First-principles data

crystal & case & theory & remark & result \\
\hline
Bi_3/1T-PtSe2 (monolayer) & lowest-energy isomer identified, without surface reaction & rev-vdW-DF2 & the same calculation in r2SCAN+rVV10 missed its lab check & binding energy per atom relative to isolated adatoms (positive = bound) 1.28 eV; detachment energy of one atom to an isolated adatom 1.93 eV; cohesive energy per atom of the adsorbed cluster, including its bonding to the surface, vs. free atoms (positive = bound) 2.14 eV \\
2-atom Pd cluster on α-SiO2(101) (cristobalite) with a surface F density of 4.9 nm⁻² & lowest-energy isomer identified, without surface reaction & PBEsol & the same calculation in r2SCAN+rVV10 missed its lab check; an atom lies within the surface & binding energy per atom relative to isolated adatoms (positive = bound) 0.33 eV; detachment energy of one atom to an isolated adatom 0.67 eV \\
cluster of 6 Sb atoms on the clean β-Si3N4(0001) surface & lowest-energy isomer identified, without surface reaction & rev-vdW-DF2 & the same calculation in r2SCAN+rVV10 missed its lab check; a larger cell may hold a lower, longer shape; the surface is metastable, as it has a lower form; the flat form isn't level & binding energy per atom relative to isolated adatoms (positive = bound) 0.62 eV; detachment energy of one atom to an isolated adatom 0.50 eV; cohesive energy per atom of the adsorbed cluster, including its bonding to the surface, vs. free atoms (positive = bound) 3.75 eV; binding energy relative to separate adsorbed clusters of 4 and 2 atoms (positive if bound) -1.41 eV \\
Al5 supported on H-capped Si(111), with a single H atom per top-layer Si atom & lowest-energy isomer identified, without surface reaction & r2SCAN+rVV10 & this method missed its lab check; the intact adatom is only metastable; a larger cell may hold a lower, longer shape; rests on an intact structure that is metastable against reacting with the surface; the heaped form may be barely stable, or a saddle & binding energy per atom relative to isolated adatoms (positive = bound) 1.16 eV; detachment energy of one atom to an isolated adatom 1.43 eV \\
supported Pd_3 cluster on bare GaAs(110) & lowest-energy isomer identified, without surface reaction & r2SCAN+rVV10 & this method missed its lab check; an atom lies within the surface; a much lower form may have been missed; rests on an intact structure that is metastable against reacting with the surface; the heaped form may be barely stable, or a saddle; the flat form isn't level & binding energy per atom relative to isolated adatoms (positive = bound) -0.05 eV; detachment energy of one atom to an isolated adatom 0.07 eV; cohesive energy per atom of the adsorbed cluster, including its bonding to the surface, vs. free atoms (positive = bound) 3.88 eV \\
Mg3 cluster on Rh(111) & lowest-energy isomer identified, without surface reaction & PBEsol & the same calculation in r2SCAN+rVV10 missed its lab check & binding energy per atom relative to isolated adatoms (positive = bound) -0.05 eV; detachment energy of one atom to an isolated adatom -0.04 eV; excess energy per atom relative to the bulk metal -0.97 eV; cohesive energy per atom of the adsorbed cluster, including its bonding to the surface, vs. free atoms (positive = bound) 2.69 eV \\
a 2-atom In cluster on Pt(111) & lowest form found, unreacted with the surface & r2SCAN+rVV10 & this method missed its lab check; the program warned about an electronic state & binding energy per atom relative to isolated adatoms (positive = bound) -0.05 eV; detachment energy of one atom to an isolated adatom -0.10 eV; cohesive energy per atom of the adsorbed cluster, including its bonding to the surface, vs. free atoms (positive = bound) 4.12 eV \\